Computed values

formula; space group; case; functional; remark; result
Nb2IrPt5; I4/mmm; -; optB88-vdW; -; density of states within about 0.2 eV of the Fermi level 0.978 states/eV per atom
BaSr2Zr3O9; P4/mmm, #123; -; r²SCAN; doubtful; hole mass (harmonic mean over directions) 1.700 m_e
TiAuGa; F-43m; on the lattice of HfAuGa; PBEsol+DMFT; -; "largest lasting moment of a d shell in the paramagnet 0.000 μB; largest instantaneous moment of a d shell 1.638 μB"
ordered Rb0.5Cs0.5IO3; Pm, #6; -; GGA-PBEsol; -; mean distance from the Cs site to its 12 nearest neighbours 3.250 Å
ordered ZnSiSb1.5As0.5; C2, #5; -; HSE; doubtful: it includes the strain energy of another functional's geometry; energy of mixing from ZnSiAs2 and ZnSiSb2 in the I-42d structure 15.45 meV/atom
ZrSn2S3Se3; P3m1, #156; under biaxial strain of -1% in the (0001) plane; DD-r2SCANH; -; theoretical band gap 1.32 eV
Ca2Pt2Sn; Immm, #71; -; PET-MAD-S 1.6 (machine-learned potential); without LO-TO splitting; highest zone-center phonon 204 cm-1
hcp iridium; -; under biaxial strain of +3.6% in the (11-20) plane; optB88-vdW; -; lowest optical phonon at the zone centre (negative if imaginary) 91.37 cm⁻¹
Sr2Sb2O2S3; C2/m, #12; -; r²SCAN; -; volume 22.0 Å³/atom
SrZrPd2; P4/mmm, #123; under biaxial strain of -1.5% in the (001) plane; HSE; -; theoretical band gap 0.00 eV
ScIrPtSn; I-4m2, #119; -; GGA-PBEsol; -; elastic Debye temperature 301.4 K
ε-Cu3Sn; Pmmn; -3.6% biaxial strain in the (010) plane, other dimensions held; PBEsol+D3(BJ); -; density of states within about 0.2 eV of the Fermi level 0.244 states/eV per atom
BeAg2Br4; I-42m, #121; -; SCAN+rVV10; -; theoretical band gap 2.73 eV
Ta2Nb3C2N3; P-6m2, #187; same cell size and shape as Ta2Mo3C2N3; r²SCAN; -; resistivity at 300 K 28.6 μΩ cm
ordered Si0.5Ge0.125Sn0.375; R3m, #160; under biaxial strain of +2% in the (0001) plane, other dimensions fixed; r²SCAN; -; lowest optical phonon at the zone centre (negative if imaginary) 39.69 cm⁻¹
ordered Sc0.25In0.25Al0.5N; R-3m, #166; -; DD-RSH-CAM; -; theoretical band gap 3.07 eV